Task: estimate the r2SCAN+U result for CoMnCrO<sub>4</sub> (space group P4<sub>1</sub>22) (temperature: 300 K).
Answer: cubic forces at classical thermal displacements percent of harmonic 15, four phonon percent of heat carrying phonons scattering 3 and tunnelling percent of conductivity 2

Q: What does DFT (r2SCAN) give for MgB<sub>4</sub> (magnesium tetraboride) (space group Pnma) (temperature: 600 K)?
A: The cubic forces at classical thermal displacements percent of harmonic is 18, the four phonon percent of heat carrying phonons scattering is 15 and the tunnelling percent of conductivity is 14.

Task: estimate the DFT (r2SCAN) result for alpha-boron oxide (space group P3<sub>1</sub>21) (temperature: 600 K).
Answer: cubic forces at classical thermal displacements percent of harmonic 17, four phonon percent of heat carrying phonons scattering 21 and tunnelling percent of conductivity 17

Task: estimate the DFT (r2SCAN) result for CuAuS<sub>4</sub> (space group P2/c) (temperature: 300 K).
Answer: cubic forces at classical thermal displacements percent of harmonic 18, four phonon percent of heat carrying phonons scattering 7 and tunnelling percent of conductivity 2